Simulation summary

(0001) surface of α-quartz SiO2, originally bare and siloxane-terminated, then dosed with 7.0 HF per nm², recoil ejection of H2O from the surface, kick along the outward normal to the group H2O as a whole, which has no covalent bonds to the surface and whose O lies 0.60 Å below the highest atom, 1.44 nm² cell at 0 K, one trajectory after a recoil of 0.8502 eV by r2SCAN molecular dynamics (remark: may be off, as the trajectory didn't conserve energy well) -> kinetic energy of the H2O along the normal (at 17.8 fs) 0.72 eV, kinetic energy of the H2O along the normal (at 37.3 fs) 0.54 eV, kinetic energy of the H2O along the normal (at 59.8 fs) 0.39 eV, kinetic energy of the H2O along the normal (at 85.3 fs) 0.30 eV